[r2SCAN ΔSCF on r2SCAN+rVV10 geometries] monoclinic HfO2(-111) hydroxylated to 2.3 bridged and 2.3 terminal OH groups/nm², C atom (in C11H19O2; bonded to O and 2 C; one of 2 alike) of reacted 2,2,6,6-tetramethyl-3,5-heptanedione (enol) (split into C11H19O2 (on Hf) and H (on O)), adsorption density 0.57 nm⁻² (remark: not checked against measurements; other products may be lower): core-level C 1s binding-energy shift (relative to C bonded to O and 2 C in gaseous Hthd, a mean over 2 such atoms) = -0.35 eV, initial-state part of the C 1s shift (relative to C bonded to O and 2 C in gaseous Hthd, a mean over 2 such atoms) = 0.88 eV, final-state (screening) part of the C 1s shift (relative to C bonded to O and 2 C in gaseous Hthd, a mean over 2 such atoms) = -1.23 eV
[r2SCAN ΔSCF on r2SCAN+rVV10 geometries] dried amorphous SiO2, with strained, exposed Si and 1.4 free OH per nm², C atom (bonded to 3 H and N; one of 6 alike) of intact adsorbed ZrCp(NMe2)3, coverage 0.69 per nm² (remark: not checked against measurements; one small patch, and a learned potential made the glass; the surface is metastable, as it has a lower form; partly dissociated, with a bond stretched by over 18%; at best metastable, as a reacted form is lower): C 1s XPS peak shift on the binding-energy scale, referenced to the C site bonded to 3 H and N in the gas-phase ZrCp(NMe2)3 precursor = 0.89 eV, initial-state part of the C 1s shift (relative to C bonded to 3 H and N in gaseous ZrCp(NMe2)3) = 1.56 eV, final-state (screening) part of the C 1s shift relative to C bonded to 3 H and N in gaseous ZrCp(NMe2)3 = -0.67 eV